Computed values

When defect complex of an oxygen vacancy and an added chlorine atom near the a-SiO<sub>2</sub>/a-InGaZnO<sub>4</sub> heterointerface (a-InGaZnO<sub>4</sub> side of interface 1, d = 0.8 Å) is calculated with r2SCAN (remark: one site in one model; shallow levels aren't counted), the stable defect charge from VBM to CBM of amorphous InGaZnO<sub>4</sub> is 1 e.